Simulation summary

## Y2NiTiO6 (P4/mmm)
PBE results
remark: not the ground state
density of states within about 0.2 eV of the Fermi level: 0.192 states/eV per atom
spin polarisation near the Fermi level: 5.03 %

## SrCu2Ga (R-3m)
r²SCAN results
density of states within about 0.2 eV of the Fermi level: 0.447 states/eV per atom
mean Fermi velocity: 6.560 10⁵ m/s

## MgAuGa (P-62m)
r²SCAN results
remark: doubtful
density of states within about 0.2 eV of the Fermi level: 0.253 states/eV per atom

## TiMo3N4 (P-6m2), +1.6% uniaxial strain along [11-20], other dimensions held
PBEsol results
density of states within about 0.2 eV of the Fermi level: 0.454 states/eV per atom
energy relative to the unstrained cell: 4.446 meV/atom
uniaxial stress, positive in tension: 9.225 GPa

## TaSn2S3Se3 (P3m1), at 1 GPa
PBE+D3(BJ) results
density of states within about 0.2 eV of the Fermi level: 0.236 states/eV per atom

## Ba2Co2OS2F2 (I4/mmm)
PBEsol results
density of states within about 0.2 eV of the Fermi level: 0.453 states/eV per atom
spin polarisation near the Fermi level: -52.52 %
largest spin moment on one atom: 2.224 μB

## CuZnSTe (R3m)
rSCAN results
density of states within about 0.2 eV of the Fermi level: 0.387 states/eV per atom
mean Fermi velocity: 4.786 10⁵ m/s

## IrCu (P-6m2), uniaxial strain ∥ [1-100]: -2.25%, transverse dimensions constant
LDA results
density of states within about 0.2 eV of the Fermi level: 1.143 states/eV per atom
mean Fermi velocity: 3.168 10⁵ m/s

## HfZrTiSe6 (P3m1)
PBE results
remark: doubtful
density of states within about 0.2 eV of the Fermi level: 0.144 states/eV per atom

## ZrTi3Si4 (Pm), -0.75% biaxial strain in the (001) plane
PBEsol results
density of states within about 0.2 eV of the Fermi level: 0.305 states/eV per atom
energy relative to the unstrained cell: 1.682 meV/atom
mean in-plane stress, positive in tension: -2.183 GPa

## Ni2InBi (Immm), at the lattice parameters of Ni2InSb
SCAN results
density of states within about 0.2 eV of the Fermi level: 0.532 states/eV per atom
mean Fermi velocity: 5.262 10⁵ m/s

## Re3B (Cmcm), ε_biax = -1% in the (001) plane
r²SCAN results
density of states within about 0.2 eV of the Fermi level: 0.545 states/eV per atom
energy relative to the unstrained cell: 4.544 meV/atom
mean in-plane stress, positive in tension: -5.955 GPa